Computed values

r²SCAN+D3(BJ) predicts that AlIn3N4 (P-43m) has a G_VRH of 67.70 GPa, a VRH Young's modulus of 177.8 GPa, a C11 of 208.6 GPa, a C12 of 133.6 GPa, a C44 of 100.5 GPa and a Poisson's ratio (Voigt–Reuss–Hill average) of 0.313. PBEsol gives a (0001)-oriented surface of YbMg2Sb2 (P-3m1) (22.2 Å slab) a specific surface energy of 0.6 J/m^2.